Ba2Se3 in P-1, (010) surface, 4.9 Å film by TASK → calculated bandgap 2.9 eV
tetragonal AlPt2CaSi(100) surface in P4/nmm, 8.3 Å thick layer by r2SCAN+SOC → calculated bandgap 0.0 eV
Na3Ba3AsSb2 in P-62m by PBEsol → calculated bandgap 0.6 eV
Ca2MgS3 in Immm, (010) surface, 13.8 Å film by GW (G0W0 from PBEsol) → calculated bandgap 4.7 eV